When HCl adsorbed on Si0.5Ge0.5(100)-(2×1), with one H on each dimer atom (coverage 0.82 per nm², intact) is calculated with RPA+rSE@PBEsol//r²SCAN+rVV10 (remark: not checked against measurements; one random arrangement of the alloy), the adsorption energy, defined as E(adsorbate/surface) − E(surface) − E(free adsorbate) is -0.20 eV. When NbRh3 (Pm-3m) is calculated with RPBE + Boltzmann transport with electron-phonon scattering (remark: the same calculation in r2SCAN missed its lab check), the electron-phonon resistivity ρ_e-ph at T = 295 K is 9.61 μΩ·cm and the EMFP at 295 K (ρλ product / phonon-limited resistivity) is 9.82 nm. We ran PBEsol on Mo substituting for Si at the coincidence interface of tetragonal MoSi2(110) with Ti(0001) (one antisite atom per 0.71 nm², matched at 4:9 surface cells, rotated by 0.1°, Ti strained by 2.8% and 2.5%) (remark: the same calculation in r2SCAN missed its lab check; an idealized interface, with no sites tried inside the Ti; a lower, rearranged form isn't counted; the conductor would break within itself first) and found that its work-of-separation change per antisite atom, Rice–Wang, MoSi2 fracture surface (embrittling if negative) is -0.62 eV. We ran r2SCAN on interstitial H in zinc-blende InP (F-43m) (charge -1, atom: P with 4 In at 2.53 to 2.56 Å, 3.0 Å from the defect) and found that its ground-state q_Bader(P) is -0.81 e and its change in P Bader charge relative to the perfect crystal is 0.01 e. When the reaction BuNH2 → C4H10N* + H* (by C-H scission; BuNH2 = butylamine) on bare Ru(0001) surface (in-plane cell area 1.01 nm²) is calculated with r²SCAN+rVV10 (remark: this method missed its lab check on barriers), the activation energy E_a referenced to the adsorbed state is 0.59 eV and the TS energy relative to separated reactants is -1.25 eV. We ran ωB97M-V/SMD//B3LYP-D4 on Si–F bond scission via acid hydrolysis with H3O⁺(aq) in the post-halogen-etch silicon model cluster Si(SiH3)3–F (1 further explicit water, etchant at 1 mol/L, direct path with no adduct) (remark: this method missed its lab check; no saddle was found, so a constrained structure stands in for it; with so few waters the separated reactants lie too high, so the etchant seems too reactive) and found that its transition-state free energy relative to infinitely separated reactants at 25 °C (Si–O bond forms as Si–F bond breaks, with H transfer) is 102.8 kJ/mol. We ran PBE0-D3(BJ)//ωB97X-D3(BJ) on the reactant complex of the gas-phase protolysis Pt(acac)2 + HCOOH → Pt(HCOO)(acac) + Hacac (singlet; Hacac: acetylacetone (enol), acac: acetylacetonate) (remark: not checked against measurements) and found that its ΔH(298 K) relative to separated reactants is -38.0 kJ/mol. When one Au atom on suspended single-layer 1H-WSe2 with a vacancy cluster of one W plus three nearest-neighbour Se atoms, cut from the top face (as adsorbed, incident from above) is calculated with r²SCAN+rVV10 (remark: this method missed its lab check), the vertical displacement from the sheet midplane, upward positive is 1.47 Å. When a substitutional gadolinium atom (Gd(Si)) in diamond cubic silicon (off-centre Gd configuration, q = +1, n_def = 1 × 10^20 cm^-3, phonon–electron scattering omitted) is calculated with HSE06 (partly with r²SCAN force constants) + T-matrix and Boltzmann transport (remark: the same calculation in r2SCAN missed its lab check on dopants that give free carriers; from a small supercell, whose images affect the defect strongly), the lattice thermal conductivity κ_L at 300 K for a boundary mean free path of 20 nm is 11.4 W/(m·K), the lattice thermal conductivity κ_L at 300 K for a boundary mean free path of 100 nm is 18.8 W/(m·K) and the lattice thermal conductivity κ_L at 300 K for a boundary mean free path of 1000 nm is 24.8 W/(m·K). We ran r2SCAN on an O atom (bonded to 1 In, 1 Ga and 1 Zn; 3.47 Å from the defect) at an O vacancy (charge +2; the missing O was bonded to 2 In and 1 Zn; nearest metals Zn at 2.8 Å, In at 2.9 Å, Zn at 3.2 Å, In at 3.3 Å and Ga at 3.6 Å) in low-density a-InGaZnO4 model with ρ = 5.53 g·cm⁻³ (remark: such values missed their lab check; a learned potential made the glass) and found that its C_Q (e²qQ/h) of ¹⁷O is 3.72 MHz and its electric field gradient asymmetry parameter is 0.64. We ran r²SCAN+rVV10 on an unsupported 8-cation-layer (110) slab cleaved from ferroelectric o-Hf0.5Zr0.5O2 (Pca21) (polarization along the c axis, alternating Hf/Zr layers, coverage of 3 HF per 37 Å² on each surface) (remark: not checked against measurements) and found that its average M–OH bond length for surface OH coordinated to 3 cations is 2.27 Å, its average Bader charge of surface OH bonded to 3 cations is -0.67 e, its average M–H2O bond length for surface H2O coordinated to 1 cation is 2.24 Å and its average Bader charge of surface H2O bonded to 1 cation is 0.05 e. We ran r²SCAN+rVV10 on the reaction HF(g) → HF(surface, split or whole) on hydroxylated monoclinic HfO2(001), with 7.6 bridging OH per nm², after adsorbing 1.9 HF per nm² (1.05 nm² cell) (remark: not checked against measurements) and found that its integral reaction energy at this coverage, averaged from zero coverage is -1.79 eV and its incremental reaction energy, averaged from 0.9 per nm² up to this coverage is -1.90 eV.